Simulation summary

amorphous ZrF4, reaction Zr* + 4 F* + 4 C2H6(g) → Zr vacancy + Zr(C2H5)4(g) + 4 HF(g) at a top Zr atom (originally bonded to 6 F), 1.39 nm² cell
functional: rev-vdW-DF2//r²SCAN+rVV10
remark: r2SCAN+rVV10 missed its lab check on which materials etch; one site of one small amorphous model
net reaction energy per atom removed: 12.48 eV